V_As near the Al0.25Ga0.75As/GaAs(001) interface, with the Al0.25Ga0.75As pseudomorphic, 3.5 Å into the GaAs from interface 1, at a site bonded to 4 Ga; HSE06 (remark: one site in one model; a metastable level; this method missed its lab check; includes rebonding); vertical level above valence band of GaAs (charge 0 to -1) 1.09 eV; relaxation energy after the vertical transition (charge 0 to -1) 0.49 eV; vertical level above valence band of GaAs (charge -1 to 0) 0.12 eV; relaxation energy after the vertical transition (charge -1 to 0) 0.48 eV; mass-weighted displacement ΔQ between the charge states (0/-1) 13.9 amu^½ Å
molybdenum monocarbide [#187], point defect W_Mo, rich limits set by the pure elements or spontaneous vacancies, ignoring other compounds; optB86b-vdW on r²SCAN geometries (remark: not checked against measurements); solution energy (Mo-rich, W from bulk W) -0.04 eV; solution energy (C-rich, W from bulk W) -0.49 eV
hafnium zirconate [#7], Al_Hf–Y_Zr, polar orthorhombic phase, Hf and Zr in alternate (001) planes, charge -1, spin 1/2, about C1 symmetry, nucleus: Al with 6 O at 1.91 to 2.02 Å, part of the defect, 1.93 Å from the atom with the most spin; HSE06 (remark: this charge is never the stable one; the isotropic part lacks core polarization); isotropic ²⁷Al hyperfine coupling a -26.1 MHz; axial ²⁷Al hyperfine coupling b (A∥ = a + 2b) 1.02 MHz
amorphous indium gallium oxide with an atomic In:Ga ratio of 2:1, O atom (neighbours In at 2.14 Å (which has 5 O), In at 2.20 Å (5 O), In at 2.25 Å (4 O), In at 2.40 Å (6 O); 2.35 Å from the defect) at an O vacancy holding one H (charge -1; as H on metal; the missing O was bonded to 2 In and 1 Ga; nearest metals Ga at 1.5 Å, In at 2.0 Å, In at 2.6 Å, In at 3.2 Å and Ga at 3.2 Å); HSE06 on r²SCAN geometries (remark: such values missed their lab check; a learned potential made the glass; it may ionize in a larger cell; metals trap two of the electrons, and in HSE06 such forms are almost never as stable as charge +1); quadrupole coupling C_Q of ¹⁷O -2.51 MHz; field-gradient asymmetry η 0.81
Si3H8* + Br* → SiH3SiH2SiH2* + HBr* at the Si-terminated (10-12) facet of NbSi2 with 6.5 Br per nm² already preadsorbed, 1.53 nm² cell; RPBE//rev-vdW-DF2 (remark: the surface itself rearranges; an adsorbed state may be short-lived; the layer rearranges into a higher form than its reference, and a lower one may exist; only an estimate, as no saddle converged); activation barrier from the separately adsorbed reactants 2.70 eV; reverse activation barrier from the separately adsorbed products 1.98 eV
gas-phase formation of BCl2OC(CH3)(O) and HCl from BCl3 and CH3C(O)OH by protonolysis; PBE0-D3(BJ)//ωB97X-D3(BJ) (remark: the same calculation in ωB97M-V missed its lab check on activation energies; the saddle lies below the separated products); activation enthalpy at 298 K (from separated reactants, singlet path) -25.2 kJ/mol
rock-salt magnesium monoxide, point defect N_O, net spin 1 μB at charge +2 and 2 μB at charge +1; HISS (remark: one charge is never the lowest (negative U); a lower electronic state was found; one vibration describes it poorly; such values missed their lab check); effective phonon energy (charge +2, along the +2/+1 configuration coordinate) 118 meV; Huang Rhys factor (charge +1, from the geometry of charge +2) 130; effective phonon energy (charge +1, along the +2/+1 configuration coordinate) 45 meV; emission width at 0 K (electron capture at charge +2) 0.72 eV
As vacancy close to the interface between Al2O3 and the cation-terminated (001) surface of In0.5Ga0.5As, 4.9 Å into the In0.5Ga0.5As from interface 1, the upper cation-terminated (001) face of In0.5Ga0.5As against Al2O3, at a site bonded to 2 Ga + 2 In; HSE06 (remark: one site in one model); net spin moment (charge state +1) 0.00 μB; shortest distance across the vacancy, In-In (charge state +1) 3.06 Å
initially bare Au(100), after adsorbing 17.8 S per nm², reaction S(g) → S(surface), 1.34 nm² cell; rev-vdW-DF2//r²SCAN+rVV10 (remark: r2SCAN+rVV10 missed its lab check; a rebuilt layer, which a real surface needn't reach); mean reaction energy (from zero up to this coverage) -3.31 eV
bare TiN(100), surface Ti atom (bonded to 5 N, and to Cl of the adsorbate; level with the adsorbate-free surface's top heavy atom; one of 4 alike) beside intact adsorbed WCl5, coverage 0.86 per nm²; RPBE ΔSCF on r²SCAN+rVV10 geometries (remark: its lab check passed, but had no case like this); core-level Ti 2p3/2 binding-energy shift (relative to the substrate's own line) 0.06 eV
sinoite (disilicon dinitride oxide), C_N–C_N, charge -1, spin 1/2, about C1 symmetry, nucleus: Si with 1 O at 1.64 Å, 1 N at 1.75 Å and 2 C at 1.75 to 1.80 Å, 1.8 Å from the atom with the most spin; PBEsol on HSE06 geometries; net spin on the atom (in its Voronoi cell) 0.002 electrons
CH3C(CH2)(CH3)NH2 adsorbed on Pt(111); RPBE//rev-vdW-DF2 (remark: the same calculation in rev-vdW-DF2 missed its lab check); formation energy (against CH4(g), NH3(g) and H2(g)) 3.45 eV
interfacial H in the Cu(111)/Si3N4(0001) coincidence interface (beta polymorph of Si3N4), one solute atom per 0.50 nm², matched at 9:1 surface cells, rotated by 0°, Si3N4 strained by -0.3% and -0.3%; r2SCAN (remark: not checked against measurements; an idealized interface, with no sites tried inside the Si3N4; may not be fully relaxed; the conductor would break within itself first; the fracture surfaces are metastable; holds only for this coverage, as the guest rebuilds the face; includes a transfer of charge that parted faces wouldn't have); free-surface segregation energy from an interstitial site in bulk Cu (negative if bound) (solute on the Si3N4 fracture surface) -1.66 eV
monoclinic hafnium(IV) oxide [#14], W_Hf–Vac_Hf, charge -1, spin 1/2, about C1 symmetry, nucleus: O with 2 Hf at 2.11 to 2.22 Å, with the most spin; HSE06 (remark: this charge is never the stable one); net p spin on the atom (in its PAW sphere) 0.707 electrons
gas-phase formation of MoClI3 and BCl2I from MoI4 and BCl3 via ligand exchange; transition-state theory with Eckart tunneling on PBE0-D3(BJ)//ωB97X-D3(BJ) (remark: not checked against measurements); log10 of the rate constant in cm³ molecule⁻¹ s⁻¹ (100 °C, high-pressure limit) -19.3; log10 of the rate constant in cm³ molecule⁻¹ s⁻¹ (200 °C, high-pressure limit) -18.2; log10 of the rate constant in cm³ molecule⁻¹ s⁻¹ (300 °C, high-pressure limit) -17.5; log10 of the rate constant in cm³ molecule⁻¹ s⁻¹ (400 °C, high-pressure limit) -17.0
Hf on In's site near the interface of amorphous HfO2 on amorphous In3GaZn2O8, 6.6 Å into the amorphous In3GaZn2O8 from interface 1, at a site bonded to 6 O; HSE06 (remark: one site in one model); net spin moment (charge state +1) 0.00 μB; length of the Hf atom's shortest bond, to O (charge state +1) 2.027 Å; intrinsic atomic orbital (IAO) charge of the Hf atom (charge state +1) 1.65 e
the reaction MoO2(acac)2* → MoO2(acac)* + acac* on Mo(110) precovered with 9.1 CO per nm², 1.75 nm² cell, acac: acetylacetonate; r²SCAN+rVV10//rev-vdW-DF2 (remark: the same calculation in rev-vdW-DF2 missed its lab check on clean surfaces' barriers; DFT didn't follow the whole path); activation barrier from the adsorbed reactant 1.59 eV; energy of the transition state relative to the gas-phase reactant -2.80 eV; energy of the transition state less that on the clean surface, both relative to the gas 3.77 eV
amorphous Ga2O3, Ga atom (neighbours O at 1.85, 1.87, 1.92, 2.01 and 2.04 Å; nearest metal Ga at 2.78 Å), defect-free, quenched sample 6; r2SCAN (remark: not checked against measurements; a learned potential made the glass); initial-state Ga 1s binding-energy shift (relative to its element's mean in the defect-free film) -0.29 eV
third transition state (TS3) in the aqueous hydrolysis of the Si-N bond of the SiF3-NHSiF3 cluster model of silicon nitride, 3 further explicit waters, in pure water, associative path; at this point: 2 H transfers; ωB97M-V/SMD//B3LYP-D4; Si-N Wiberg bond order (bond to the leaving group) 0.53; intrinsic atomic orbital charge on the central Si 2.00 e; intrinsic atomic orbital charge on the leaving N -1.09 e
Si2H6 adsorbed on Si-terminated CoSi2(111) precovered with 0.7 iPr-dad per nm², 1.49 nm² cell, iPr-dad: 1,4-diisopropyl-1,4-diazabutadiene; rev-vdW-DF2 (remark: this method missed its lab check on clean surfaces); adsorption energy (negative if bound) -0.46 eV
breaking of the Zr-O bond in a cluster model of ZrO2, Zr(OH)F2-OZr(OH)3, on reaction with F⁻ in the aqueous phase, 3 further explicit waters, etchant at 1 mol/L, a path on which the metal first binds the new group; ωB97M-V/C-PCM//B3LYP-D4 (remark: this method missed its lab check; the metal has fewer neighbors than in many solids, so may react far more easily than its film; the metal may hold too few waters; ωB97M-V's barriers on metals are below measured ones; forms with a further bridge, which can be much lower, were left out); Gibbs energy barrier at 25 °C (largest rise from the reactants or any minimum reached first) 79.7 kJ/mol; log10 of the Eyring rate per bond in s⁻¹ (25 °C, 1 mol/L of etchant) -1.2
BiSbTe3 [#10], point defect Zr_Sb, an ordered alloy; HSE06 + a hydrogenic model with r²SCAN's band mass (remark: an unsure finite-size correction; spin-orbit coupling matters here, and is left out; less sure for a partly filled d or f shell; this method missed its lab check); transition level above valence band (+1/0) 0.63 eV; transition level below conduction band (+1/0) 0.00 eV
AlAs (F-43m) with S on 6.25% of the As sites (1.4×10²¹ cm⁻³), periodic array of neutral dopants, at the undoped r2SCAN lattice, no spin-orbit coupling; HSE06 on r²SCAN geometries (remark: not checked against measurements); shift on doping of the lowest level into which the conduction band edge splits -0.226 eV; spectral weight of the lowest level into which the conduction band edge splits 31 %; shift on doping of the second-lowest level into which the conduction band edge splits -0.057 eV; spectral weight of the second-lowest level into which the conduction band edge splits 67 %
a bilayer of PtSSe (Se-Pt-S from the bottom) on SnS2 midway between AbC AbC and AbC BcA stacking, sites lettered from the bottom, anions in capitals, strained to a common lattice; optB86b-vdW (remark: not checked against measurements); electrostatic potential step (vacuum above minus below) -711.0 mV